DFT results

Q: What does r2SCAN give for a neutral Fe vacancy defect in ordered Zr0.25Ti0.75Fe (space group P4/mmm) (32-atom cell)?
A: The largest atomic shift in the host crystal is 0.139 Å.

Q: What does PBEsol give for neutral interstitial Bi in AuCu3Sn2Bi2 (space group P3m1) (32-atom cell)?
A: The largest atomic shift in the host crystal is 2.728 Å.

Task: estimate the r2SCAN result for a neutral N vacancy defect (site 3 of 3) in In3AlN3As (space group P3m1) (32-atom cell).
Answer: largest atomic shift in the host crystal 0.177 Å

Q: What does r2SCAN give for a neutral S vacancy defect (site 1 of 4) in KYGeS4 (space group P21) (28-atom cell)?
A: The largest atomic shift in the host crystal is 0.544 Å.

Task: estimate the PBEsol result for neutral interstitial In in In9Sn2Bi (space group P4/mmm) (24-atom cell).
Answer: largest atomic shift in the host crystal 1.509 Å

Task: estimate the r2SCAN result for a neutral Ca antisite on the Pt site in CaPt3B (space group P-6m2) (30-atom cell).
Answer: largest atomic shift in the host crystal 0.261 Å

Task: estimate the r2SCAN result for a neutral As-on-N antisite in In2Al2NAs3 (space group Amm2) (32-atom cell).
Answer: largest atomic shift in the host crystal 0.512 Å

Q: What does r2SCAN give for a neutral interstitial N atom in BaAgZn2 (space group R-3m) (32-atom cell)?
A: The largest atomic shift in the host crystal is 0.208 Å.

Q: What does r2SCAN give for a neutral H interstitial in SrCa3Zn8 (space group P3m1) (36-atom cell)?
A: The largest atomic shift in the host crystal is 0.184 Å.

Task: estimate the r2SCAN result for a neutral Ga vacancy defect (site 5 of 5) in Y2PdGa7 (space group P-4m2) (30-atom cell).
Answer: largest atomic shift in the host crystal 1.860 Å

Q: What does r2SCAN give for neutral interstitial O in Ba2SrReO6 (space group C2/m) (30-atom cell)?
A: The largest atomic shift in the host crystal is 0.843 Å.

Q: What does r2SCAN give for a neutral interstitial F atom in Ga5AlAsSb5 (space group Pm) (24-atom cell)?
A: The largest atomic shift in the host crystal is 0.931 Å.